With r2SCAN+rVV10, we obtain for B$_{2}$AsP (I$\bar{4}$2d) a cell volume per atom of 12.6 Å³/atom.
With r²SCAN, we obtain for ScTiC (F$\bar{4}$3m) a bulk elastic modulus of 111 GPa.
Calculations on Li$_{9}$MoN$_{5}$ (I$\bar{4}$) with DD-RSH-CAM with spin-orbit coupling yield a theoretical DD-RSH-CAM direct–fundamental gap difference E$_{g}$,dir − E$_{g}$ of 0.20 eV.
Calculations on KTlLa$_{2}$Se$_{4}$ (P2/m) with r2SCAN+rVV10 yield a shallow-acceptor binding energy (hydrogenic effective-mass model) of 29.2 meV, an acceptor Bohr radius of 15.5 Å and an effective static dielectric constant seen by a point charge of 16.1.
With r2SCAN+rVV10, we obtain for the MgF$_{2}$(111) surface (Fd$\bar{3}$m) a surface energy σ of 0.39 J m-2.
With r²SCAN, we obtain for CsGdRu$_{4}$Si$_{4}$ (P4/mmm) a cell volume per atom of 20.9 Å³/atom.
With r²SCAN, we obtain for the ThGe(11$\bar{2}$8) surface (P6$_{3}$/mmc) a vacuum work function of 3.10 eV.
Calculations on the (2-1-16) surface of LiBaLaMoO6 (R3) with r²SCAN yield a surface energy σ of 0.79 J m-2.
With r2SCAN+rVV10, we obtain for the (110) surface of Pb7SnTe8 (Fm-3m) a surface energy σ of 0.42 J m-2.
With r²SCAN, we obtain for Ti$_{5}$C$_{4}$O$_{2}$ (P$\bar{3}$m1) a formation energy from the elements of -1.55 eV/atom.
With HSE06, we obtain for Hf$_{3}$Co$_{2}$CuInSb$_{2}$ (Imm2) a theoretical minimum direct band gap of 0.88 eV and a theoretical E$_{g}$^SOC of 0.82 eV.
Calculations on MgHfSe$_{3}$ (P6$_{3}$22) with HSE06 yield a theoretical minimum direct band gap of 1.90 eV.